Simulation summary

## Bi<sub>2</sub>TeSe<sub>6</sub> in P-1, no. 2
r²SCAN+rVV10 results
energy of formation: -0.22 eV/atom

## MgCoFe<sub>2</sub>Mo<sub>2</sub>O<sub>8</sub> in C2/m, no. 12
r²SCAN+U results
bulk modulus: 182 GPa

## Ti<sub>2</sub>CO<sub>2</sub> in C2/m, no. 12
r²SCAN+rVV10 results
density: 4.05 g/cm³
energy above competing phases: 174 meV/atom
cohesive energy: 6.93 eV/atom

## Ru<sub>3</sub>Ge<sub>2</sub> in P2<sub>1</sub>/m, no. 11
DFT-r2SCAN results
density: 10.89 g/cm³
energy above competing phases: 69 meV/atom
cohesive energy: 5.48 eV/atom
states at Fermi level: 0.36 per eV per atom

## CdZnTe<sub>2</sub> in I-42d, no. 122, light: sun, lifetime: 1, gap: HSE06, bands: semilocal
a photovoltaic cell's simulation (drift-diffusion, with HSE06's gap and AMSET on r²SCAN's bands) results
cell efficiency in sunlight: 18.8 %
open-circuit voltage in sunlight: 0.99 V
short-circuit current per watt in sunlight: 235 mA/W
fill factor in sunlight: 81 %

## BeGeAs<sub>2</sub> in I-42d, no. 122
r²SCAN+rVV10 results
shear modulus: 59 GPa
Young's modulus: 141 GPa

## Zn<sub>3</sub>MoO<sub>5</sub> in Cmc2<sub>1</sub>, no. 36
DFT-r2SCAN results
net moment: 0.00 μB/atom

## Co<sub>2</sub>Al<sub>2</sub>Si in Pbcn, no. 60, NSP calculation
DFT-r2SCAN results
density: 5.35 g/cm³
cohesive energy: 4.57 eV/atom
states at Fermi level: 0.274 per eV per atom